DFT results

Crystal, Space group, Method, Result
Fe3B7O13Cl, R3c, r2SCAN+U, electron occupation of the 3d subshell per iron atom 6.2; centre of gravity of the occupied Fe 3d states with respect to the top of the valence band -3.33 eV; electron occupation of the 2p subshell per boron atom 1.1; centre of gravity of the occupied B 2p states with respect to the top of the valence band -7.00 eV; electron occupation of the 2p subshell per oxygen atom 5.0; centre of gravity of the occupied O 2p states with respect to the top of the valence band -4.80 eV
orthorhombic FrRaBi, Pnma, r2SCAN+rVV10, electron occupation of the 6s subshell per bismuth atom 1.9; centre of gravity of the occupied Bi 6s states with respect to the top of the valence band -9.18 eV; electron occupation of the 6p subshell per bismuth atom 4.8; centre of gravity of the occupied Bi 6p states with respect to the top of the valence band -0.63 eV
IrPtGe2, Pmn21, r²SCAN, electron occupation of the 5d subshell per iridium atom 8.1; barycentre of the filled part of the Ir 5d band referenced to the Fermi energy -3.19 eV; electron occupation of the 5d subshell per platinum atom 8.9; barycentre of the filled part of the Pt 5d band referenced to the Fermi energy -4.32 eV; electron occupation of the 4s subshell per germanium atom 1.4; barycentre of the filled part of the Ge 4s band referenced to the Fermi energy -9.51 eV
trigonal LaMgRh2Si2, P-3m1, r²SCAN, electron occupation of the 3p subshell per silicon atom 2.9; barycentre of the filled part of the Si 3p band referenced to the Fermi energy -3.32 eV
Ta3VMn4, P4/mmm, r²SCAN, electron occupation of the 5d subshell per tantalum atom 4.0; barycentre of the filled part of the Ta 5d band referenced to the Fermi energy -2.91 eV; electron occupation of the 3d subshell per vanadium atom 3.9; barycentre of the filled part of the V 3d band referenced to the Fermi energy -2.09 eV; electron occupation of the 3d subshell per manganese atom 5.9; barycentre of the filled part of the Mn 3d band referenced to the Fermi energy -2.28 eV
hexagonal Sr3IrN3, P63/m, r²SCAN, electron occupation of the 5d subshell per iridium atom 7.1; barycentre of the filled part of the Ir 5d band referenced to the Fermi energy -4.25 eV; electron occupation of the 2p subshell per nitrogen atom 4.4; barycentre of the filled part of the N 2p band referenced to the Fermi energy -3.59 eV
Tl3Cu2F7, I4/mmm, r2SCAN+U, electron occupation of the 2p subshell per fluorine atom 5.7; centre of gravity of the occupied F 2p states with respect to the top of the valence band -3.22 eV
tetragonal TaCuSn2, P4/nmm, r²SCAN, electron occupation of the 5p subshell per tin atom 2.8; barycentre of the filled part of the Sn 5p band referenced to the Fermi energy -4.16 eV
tetragonal SrIn2Ga2, I4/mmm, r²SCAN, electron occupation of the 5s subshell per indium atom 1.1; barycentre of the filled part of the In 5s band referenced to the Fermi energy -5.72 eV; electron occupation of the 5p subshell per indium atom 2.1; barycentre of the filled part of the In 5p band referenced to the Fermi energy -3.63 eV; electron occupation of the 4s subshell per gallium atom 1.1; barycentre of the filled part of the Ga 4s band referenced to the Fermi energy -6.91 eV
C5H3NOS, P21/c, r2SCAN+rVV10, electron occupation of the 2p subshell per nitrogen atom 3.6; centre of gravity of the occupied N 2p states with respect to the top of the valence band -4.07 eV; electron occupation of the 3p subshell per sulfur atom 3.7; centre of gravity of the occupied S 3p states with respect to the top of the valence band -3.83 eV
Zn5Al2, P4/mbm, r²SCAN, electron occupation of the 3d subshell per zinc atom 10; barycentre of the filled part of the Zn 3d band referenced to the Fermi energy -7.94 eV; electron occupation of the 3p subshell per aluminum atom 3.1; barycentre of the filled part of the Al 3p band referenced to the Fermi energy -4.31 eV
tetragonal CuIn2PS2, I-4m2, r²SCAN, electron occupation of the 3d subshell per copper atom 9.8; centre of gravity of the occupied Cu 3d states with respect to the top of the valence band -1.56 eV; electron occupation of the 5s subshell per indium atom 1.0; centre of gravity of the occupied In 5s states with respect to the top of the valence band -6.91 eV; electron occupation of the 5p subshell per indium atom 1.6; electron occupation of the 3p subshell per phosphorus atom 3.9